| compound | symmetry | system | method | remark | result | experimental value |
|---|---|---|---|---|---|---|
| HfZrCrN3 | No. 107 | on the lattice of CrTiHfN3 | DFT-PBEsol | - | mean nearest-neighbor separation 2.063 angstrom; average Zr-site bond length (6 nearest neighbors) 2.163 angstrom | - |
| Li4AuCuSb2 | R3m | +3% biaxial strain in the (0001) plane, other dimensions held | PBE0 | - | calculated electronic band gap 0.9 eV | - |
| TiNiLa2O6 | No. 225 | - | SevenNet-l3i5 (machine-learned potential) | - | cell volume per atom 12 Å^3/atom | - |
| Ti3SnN4Cl4 | No. 35 | - | vdW-DF-cx | - | cell volume per atom 18 Å^3/atom | - |
| bismuth (Bi) | No. 12 | - | DFT-PBEsol | - | unit cell dimension a 6.898 angstrom; b-axis lattice constant 6.037 angstrom; lattice parameter c 3.358 angstrom; mass density 10.75 g cm⁻³; mean nearest-neighbor separation 3.150 angstrom; conventional unit cell angle β 112.6 deg | Bi (trigonal, R-3m): density = 9.79 g/cm³ (single crystal, 295 K) |
| TiZrHfO6 | No. 156 | - | DFT-r2SCAN | - | calculated direct band gap 2.422 eV | - |
| AlSc3C | No. 221 | on the lattice of Ti3AlC | DFT (LDA) | doubtful | D(E) averaged from about 0.2 eV below to about 0.2 eV above E_F 0.286 states/eV per atom | - |
| half-Heusler PtTiGe | - | - | PET-MAD-S 1.6+D3(BJ) (machine-learned potential) | - | E_form -1.0 eV atom⁻¹ | - |
| SbNbAs2Cl2 | P3m1 | on the lattice of SbNbP2Cl2 | PBE+D3(BJ) | - | D(E) averaged from about 0.2 eV below to about 0.2 eV above E_F 0.664 states/eV per atom | - |
| AlBiLaScO6 | No. 146 | - | DFT-PBE | - | G_H 46.44 GPa; polycrystalline Young's modulus (Hill) 125.6 GPa; elastic constant C11 238.2 GPa; elastic constant C12 144.3 GPa; elastic constant C13 96.28 GPa | - |
| NbTaSe5 | No. 6 | - | DFT-PBE | - | D(E) averaged from about 0.2 eV below to about 0.2 eV above E_F 0.615 states/eV per atom | - |
| InGaP2 | P3m1 | - | DFT (LDA) | - | E_form -0.3 eV atom⁻¹ | - |
| Ni5Pt2Fe | No. 123 | - | EAM (force field) | - | compression modulus 202 GPa | - |
| TiNbN2 | P2/m | - | DFT-PBE | - | cell volume per atom 10 Å^3/atom | - |
| Ba3SiS | No. 221 | - | mBJ | - | calculated electronic band gap 0.0 eV | - |
| AlCu2Ru | No. 225 | - | DFT-r2SCAN | - | D(E) averaged from about 0.2 eV below to about 0.2 eV above E_F 0.579 states/eV per atom; average electron speed at the Fermi level 3.946 10⁵ m/s | - |
| TiZr2NbO8 | No. 115 | - | DFT-PBE | - | cell volume per atom 11 Å^3/atom | - |
| FePtGe2 | P21 | +2.4% biaxial strain in the (001) plane, other dimensions held | DFT-PBE | - | maximum local spin moment 1.843 μ_B; strain energy 13.00 meV/atom; average in-plane stress (tensile positive) 5.415 GPa | - |
| Ga4Sb3Bi | No. 115 | - | SevenNet-0+D3(BJ) (machine-learned potential) | - | G_H 15.10 GPa; polycrystalline Young's modulus (Hill) 40.90 GPa; elastic constant C11 68.32 GPa; elastic constant C12 32.57 GPa; elastic constant C13 38.98 GPa; elastic constant C33 62.60 GPa | - |
| Re2SeTe3 | P21/m | - | r2SCAN+D3(BJ) | - | E_form -0.1 eV atom⁻¹ | - |
| InSc2YN4 | No. 160 | - | DFT-PBE | - | m_e* 0.42 m0 | - |
| AlLaCaO4 | No. 107 | +2% biaxial strain in the (110) plane | DFT-PBE | - | calculated electronic band gap 2.9 eV | - |
| Bi2O2Se | I4/mmm | +1.5% uniaxial strain along [001] | HSEsol | - | calculated direct band gap 2.026 eV | - |
| GaAlN2 | P3m1 | -2.25% uniaxial strain along [0001] | DFT-PBE | without LO-TO splitting | highest optical phonon frequency at Γ 708 cm⁻¹ | - |